DFT results

When Ge on Hf's site near the interface of monoclinic HfO2(001) on amorphous SiO2 (0.5 Å into the monoclinic HfO2 from interface 2, at a site bonded to 7 O) is calculated with HISS (remark: one site in one model; a metastable level in HSE06; includes a wider rearrangement of the stack; involves a charge at which the stack's own anions bond to each other; the same calculation in HSE06 missed its lab check), the Et − EV (+2/+1, m-HfO₂) is 2.37 eV.